Calculated properties

Formula  Case  Functional  Remark  Energy relative to the polar Pca21 film [meV per formula unit]
Ga-doped monoclinic ZrO2 (P21/c) with Ga on 6.25% of cation sites and charge-compensating vacancies on 1.56% of O sites  epitaxially strained to the (001) plane of the polar phase at +1% biaxial strain, in its own lowest-energy orientation, single Zr30Ga2O63 SQS  DFT (LDA)  not checked against measurements  -30.0
tetragonal (P42/nmc) phase of ZrO2 doped with Y on 12.5% of cation sites, with 3.12% of the O sites vacant for charge compensation  epitaxially strained to the (001) plane of the polar phase at 0% biaxial strain, in its own lowest-energy orientation, single Zr28Y4O62 SQS  HSE06 on r²SCAN+rVV10 geometries  the same calculation in r2SCAN+rVV10 missed its lab check; a more distorted form of the stress-free polar phase is lower; the tetragonal cell is distorted, and is tetragonal only on average  -16.2
polar Pca2₁ phase of Hf0.5Zr0.5O2 with 3.12 cat.% Ba and compensating vacancies on 1.56% of O sites  epitaxially strained to the (001) plane of the polar phase at -3% biaxial strain, in its own lowest-energy orientation, single Zr16Hf15BaO63 SQS  r²SCAN+rVV10  not checked against measurements  -61.2